DFT results

At the DFT-r2SCAN level, tetragonal GaCuMg4 [I422] (+2.4% biaxial strain in (110), no Poisson relaxation) shows a density of electronic states g(E) within roughly 0.2 eV on either side of the Fermi level of 0.332 states/eV per atom and an average in-plane stress (σxx + σyy)/2 (tensile > 0) of 2.903 GPa.

At the DFT-PBEsol level, hexagonal diamond Si (ε_biax = -2.4% in the (11-20) plane) shows an E_strained − E_unstrained of 15.39 meV per atom and an average in-plane stress (σxx + σyy)/2 (tensile > 0) of -5.124 GPa.